Within LAK, ordered YSc0.5Ga0.5N2 in C2/m, No. 12 (remark: doubtful: it includes the strain energy of another functional's geometry) is found to have an E_f of -1.39 eV/atom.

Within DFT-HSE06, ZrGa12 in Fm-3m, No. 225 is found to have an E_f of 0.29 eV/atom.

Within PET-OMat-S (machine-learned potential), MoFeIrGe in F-43m, No. 216 (remark: not the ground state) is found to have an E_f of -0.05 eV/atom.

Within PET-MAD-S 1.6 (machine-learned potential), ordered Ge0.6Sn0.4Se0.2Te0.8 in Imm2, No. 44 is found to have an E_f of -0.13 eV/atom.

Within DFT-HSE06, CdTiCl6 in R-3 (remark: doubtful: it includes the strain energy of another functional's geometry) is found to have an E_f of -1.42 eV/atom.

Within DFT (LDA), ReNi5Al in P4/mmm, No. 123 (remark: doubtful: it includes the strain energy of another functional's geometry) is found to have an E_f of -0.01 eV/atom.

Within WC, tetragonal Rh2CoSb is found to have an E_f of -0.18 eV/atom.

Nb3Mn2Pd in P4/mmm, No. 123 was studied in DFT-r2SCAN (remark: doubtful: it includes the strain energy of another functional's geometry), where its E_f equals -0.04 eV/atom.

Within OFR2, PbIn2Se2Te2 in I-4m2, No. 119 (remark: doubtful: it includes the strain energy of another functional's geometry) is found to have an E_f of -0.32 eV/atom.

MgSbTe2Br in C2/m, No. 12 was studied in mBEEF, where its E_f equals -0.71 eV/atom.

Within PET-OMat-S (machine-learned potential), ordered Cd0.5Zn0.5Te in P3m1, No. 156 is found to have an E_f of -0.45 eV/atom.

Within r2SCAN+D3(BJ), 1T-hafnium(IV) selenide in P-3m1, No. 164 is found to have an E_f of -1.56 eV/atom.

Within N12, VRhAu in I4mm, No. 107 is found to have an E_f of -0.13 eV/atom.

Within DFT-PBEsol, BaSr3Zr4O12 in Amm2 is found to have an E_f of -3.39 eV/atom.

GaAl4BAs6 in P3m1, No. 156 was studied in AM05 (remark: doubtful: it includes the strain energy of another functional's geometry), where its E_f equals -0.23 eV/atom.

Within BEEF-vdW, Hf2ZrGe2 in P4/mbm is found to have an E_f of -0.69 eV/atom.

La3Ag3Si2Ge in P-62m was studied in DFT-HSE06, where its E_f equals -0.64 eV/atom.

Ru4IrCoSi2 in P-4m2, No. 115 was studied in DFT (LDA) (remark: doubtful: it includes the strain energy of another functional's geometry), where its E_f equals -0.02 eV/atom.

Within DFT-PBEsol, LaPdPtGe2 in I-4m2, No. 119 is found to have an E_f of -0.90 eV/atom.

IrCo4Ni in P3m1 was studied in DFT-PBEsol, where its E_f equals 0.07 eV/atom.

Within MS1, zinc aluminum selenide (ZnAl2Se4) in R-3m, No. 166 (remark: doubtful: it includes the strain energy of another functional's geometry) is found to have an E_f of -0.78 eV/atom.

Within MACE-MPA-0 (machine-learned potential), Sb3S3O in P63/m, No. 176 is found to have an E_f of -0.51 eV/atom.

Within DFT-PBEsol, Ba4Pb3O10 in I4/mmm is found to have an E_f of -1.93 eV/atom.

Pb2TiTaO6 in P4/mmm, No. 123 was studied in DFT-r2SCAN, where its E_f equals -2.46 eV/atom.

Within SevenNet-0 (machine-learned potential), GaAl3As2P2 in Pm is found to have an E_f of -0.52 eV/atom.

Within DFT-HSE06, Au2ScInS4 in P2221, No. 17 is found to have an E_f of -0.75 eV/atom.

ErZnSn in P63/mmc, No. 194 was studied in DFT-PBEsol, where its E_f equals -0.59 eV/atom.

Within PET-OMat-S (machine-learned potential), RuZrNbN2 in R3m, No. 160 is found to have an E_f of -0.81 eV/atom.

Within DFT-PBEsol, AuPd4NiSn2 in Amm2, No. 38 is found to have an E_f of -0.37 eV/atom.

Within DFT-PBEsol, RbPrO2 in R-3m, No. 166 is found to have an E_f of -2.65 eV/atom.

RbNaIrF6 in P312 was studied in DFT-HSE06, where its E_f equals -2.29 eV/atom.

Cu2UF6 in P321, No. 150 was studied in SevenNet-0 (machine-learned potential), where its E_f equals -2.33 eV/atom.